formula & space group & system & functional & remark & result \\
\hline
HfZrCr2Mo2 & Imm2, orthorhombic & - & AM05 & - & E_form -0.09 eV/atom \\
Cd5S3Se2 & I-4m2, tetragonal & -1% uniaxial strain along [001] & GGA-PBEsol & - & strain energy Es 0.208 meV per atom; uniaxial stress (tension positive) -0.253 GPa \\
Y2MoO2 & I4/mmm & - & optB88-vdW & not the ground state & mean atomic volume 18.7 Å³/atom \\
La3GaO & Pm-3m, cubic & - & r²SCAN & - & crystal density 6.654 g cm⁻³; ⟨dNN⟩ 2.710 Å; a-axis length 5.005 Å; mean distance between the gallium site and the 12 closest atoms 3.539 Å \\